First-principles data

1. orthorhombic ZrTi<sub>3</sub>Si<sub>2</sub>Ge<sub>2</sub> (Pmmm, no. 47), at 12 GPa: PET-OMat-S (machine-learned potential) mean atomic volume 14.9 A^3/atom
2. TiW2Ta2 (Cm), -3.6% uniaxial strain along [001]: EAM (force field) mean atomic volume 16.7 A^3/atom
3. monoclinic TiWTa<sub>2</sub> (C2/m, no. 12), C2/m order with 67% unlike pairs: PBEsol mean atomic volume 16.7 A^3/atom
4. hexagonal Ba<sub>3</sub>PbNb<sub>2</sub>O<sub>9</sub> (P6<sub>3</sub>/mmc, no. 194), +0.5% biaxial strain in the (0001) plane: PBEsol mean atomic volume 16.6 A^3/atom